We ran DFT (PBEsol) on Ca2Fe3RuSi2P2 in C2 and found that its atomic volume is 14.7 Å³ per atom.
We ran DFT-LDA on cubic MoPd₁₂ in Im-3 and found that its average DOS within approximately ±0.4 eV of the Fermi level is 1.216 states/eV per atom.
When Te substituting for As in BaPdAsO5 in C2/c (1 in 4) is calculated with MN12-SX (remark: doubtful), the total spin moment m_s of the cell is 0.000 Bohr magnetons and the largest single-site spin moment (m_max) is 0.001 Bohr magnetons.
When Pt2Ni5 in I4/mmm is calculated with r2SCAN meta-GGA, the average DOS within approximately ±0.2 eV of the Fermi level is 1.120 states/eV per atom, the spin polarization ratio near the Fermi energy is -70.08 % and the largest single-site spin moment (m_max) is 0.800 Bohr magnetons.